At the MACE-MPA-0 (machine-learned potential) level, Be2ZnCdS4 in Pm shows a Voigt–Reuss–Hill shear modulus of 35.68 GPa, a VRH Young's modulus of 91.82 GPa, a Voigt-Reuss-Hill Poisson ratio ν_VRH of 0.287, a speed of sound (longitudinal, polycrystalline) of 5.685 km/s, a S-wave velocity of the polycrystalline material of 3.109 km/s and a Debye temperature from elastic constants of 392.2 K.
According to r2SCAN, triclinic Ir2SnGeTe8 in P-1 has an incompressibility of 43 GPa.
According to LDA, BaAuSi3 in I4mm has a ΔHf of -0.5 eV per atom.
At the r2SCAN level, orthorhombic ordered ZnS0.5Se0.5 in Pmn21 shows a theoretical density of 4.759 g/cm^3, an average nearest-neighbor distance of 2.361 Å, a unit-cell edge length a of 3.908 Å, a b of 7.825 Å, a c of 5.518 Å and a mean bond length between the Zn site and its 4 nearest neighbours of 2.394 Å.
According to r2SCAN+D3(BJ)-ATM, orthorhombic CsHg2GaSe4 in I222 has a ΔHf of -0.7 eV per atom.
According to PBEsol+D3(BJ), rhombohedral AgBC4PN3 in R3m (remark: doubtful: it includes the strain energy of another functional's geometry) has an energy of mixing ΔE_mix (reference states: AgBC4N4 and AgBC4P4, both in space group P-43m) of -28.18 meV atom⁻¹.
At the MACE-MPA-0 (machine-learned potential) level, rhombohedral Cs2Ge2O3 in R-3m shows a ΔHf of -1.5 eV per atom.
At the HSE06 level, Ba2SrIn in P4/mmm shows a wavenumber of the lowest-lying optical phonon at the Brillouin zone centre (negative if imaginary) of 48.06 cm-1.